DFT results

Q: What does DFT-r2SCAN give for niccolite (NiAs) (remark: without LO-TO splitting)?
A: The top zone-centre optical mode is 285 cm^-1.

Q: What does DFT-HSE06 give for O1-NiO2 (P-3m1) (started as C2/m) (remark: doubtful: it includes the strain energy of another functional's geometry)?
A: The relative energy E_rel (reference: P-3m1 structure) is 0.03 meV/atom.

Q: What does DFT-PBEsol give for Ag₂Sb₂MnSe₆ (C2/c)?
A: The magnetic moment per atom is 0.28 μ_B/atom.

Task: estimate the DFT-PBEsol result for Hf₄ZnGaN₂ (P-6m2) (ε = +3% along [11-20], all other strain components zero).
Answer: mean density of states in a window of roughly ±0.2 eV centred on EF 0.315 states/eV per atom, total energy per atom referenced to zero strain 11.69 meV/atom and applied uniaxial stress (σ > 0 for tension) 8.211 GPa